Computed values

A Ga atom (bonded to 4 O at 1.83 to 1.86 Å) (the lower in coupling of 2 such) in amorphous InGaZnO<sub>4</sub> generated with a cooling rate of 3 K/ps (quenched, defect-free, sample ID 7) was studied in r2SCAN meta-GGA (remark: such values missed their lab check; a learned potential made the glass), where its gallium-71 quadrupolar coupling C_Q equals -14.9 MHz and its EFG tensor asymmetry equals 0.81.